{"compound": "intermetallic Ti5In", "system": "slab model of the (010) surface, ≈12-Å-thick layer", "method": "rMS-RPBEl", "mean density of states in a window of roughly ±0.2 eV centred on EF [states/eV per atom]": 1.538}
{"compound": "Y4PtIn3", "space_group": "P4/mmm", "system": "(110) surface, 12.5 Å film", "method": "vdW-DF3-opt2", "mean density of states in a window of roughly ±0.2 eV centred on EF [states/eV per atom]": 0.759}
{"compound": "intermetallic Fe3Pt", "space_group": "I4/mmm", "system": "(1 0 0)-oriented surface, film 3.7 angstroms in thickness", "method": "HSE06", "remark": "doubtful: the run may have ended in a false, metastable or unconverged electronic or spin state", "mean density of states in a window of roughly ±0.2 eV centred on EF [states/eV per atom]": 0.341, "near-EF spin polarization [%]": -36.24, "maximum site-projected spin moment [μB]": 3.399}
{"compound": "EuOBr", "space_group": "P4/nmm", "system": "(1 0 0)-oriented surface, film 9.9 angstroms in thickness", "method": "PBEsol", "mean density of states in a window of roughly ±0.2 eV centred on EF [states/eV per atom]": 1.837, "near-EF spin polarization [%]": 99.97, "maximum site-projected spin moment [μB]": 6.128}
{"compound": "intermetallic LaPdIn2", "space_group": "Cmcm", "method": "mBEEF", "mean density of states in a window of roughly ±0.2 eV centred on EF [states/eV per atom]": 0.687}
{"compound": "MnPdTe4 (manganese palladium telluride)", "system": "slab model of the (010) surface, thickness ≈ 8 Å, indexed as {11-20} in the underlying hexagonal cell, Fe substituted for the outermost Mn", "method": "r2SCAN", "mean density of states in a window of roughly ±0.2 eV centred on EF [states/eV per atom]": 0.486, "near-EF spin polarization [%]": 15.19, "maximum site-projected spin moment [μB]": 3.260}
{"compound": "Ba2AgSi", "space_group": "R3m", "system": "(11-20) surface, 4.6 Å film", "method": "HSEsol", "remark": "doubtful", "mean density of states in a window of roughly ±0.2 eV centred on EF [states/eV per atom]": 0.545}
{"compound": "La2Rh2Pd", "space_group": "P4/mbm", "system": "(101) surface, 5.1 Å film", "method": "r2SCAN", "mean density of states in a window of roughly ±0.2 eV centred on EF [states/eV per atom]": 0.517}